KV3Sb5 (potassium vanadium antimonide) (space group P6/mmm, #191), neutral missing vanadium atom (Va(V)), 27-atom cell, from the pure elements by mBEEF (remark: doubtful: it includes the strain energy of another functional's geometry) → ΔEf 1.60 eV
Fe3Mn5 (space group Cmmm, #65), neutral missing iron atom (VFe) (next to 4 Fe and 8 Mn), 32-atom cell, Mn-rich by PET-OMat-S (machine-learned potential) → ΔEf 2.26 eV
Ca6GeO8 (space group Fm-3m), neutral Ca vacancy, 30-atom cell, from the pure elements by WC (remark: doubtful: it includes the strain energy of another functional's geometry) → ΔEf 8.96 eV
SrRhNiGa2 (space group I-4m2), neutral Sr-on-Rh antisite, 25-atom cell, from the pure elements by DFT (PBEsol) → ΔEf 3.65 eV
GaBPSb (space group P3m1), neutral Sb vacancy, 36-atom cell, from the pure elements by MACE-MPA-0 (machine-learned potential) → ΔEf 2.40 eV
La4Pt (space group I4/m, #87), neutral hydrogen in an interstitial position (H(i)), 25-atom cell, from the pure elements by DFT (PBEsol) → ΔEf -0.72 eV
Cd3O12Sn3W (space group R3, #146), neutral missing tin atom (VSn), 38-atom cell, from the pure elements by AM05 (remark: doubtful: it includes the strain energy of another functional's geometry) → ΔEf 10.55 eV
Ca4AuGa3 (space group Pmm2), neutral Ca vacancy (next to 2 Au and 5 Ga), 32-atom cell, from the pure elements by DFT (PBEsol) → ΔEf 2.26 eV